Simulation summary

At the PBEsol level, AgCaCdLa (P4mm, No. 99) shows a formation energy of -0.3 eV per atom.
According to HSE06+BSE, FrKI2 (R-3m) (+3% biaxial strain in the (0001) plane) has a refractive index at 589 nm with excitons of 1.934.